HSE06 run on TaOI₂, 2D sheet finished: electron affinity = 3.83 eV
r2SCAN run on SrCaPt₈B₂ (space group P3̄1m), neutral Pt-site vacancy (V(Pt)) (6-fold site), relative to the pure elements, supercell of 36 atoms finished: defect formation energy = 0.68 eV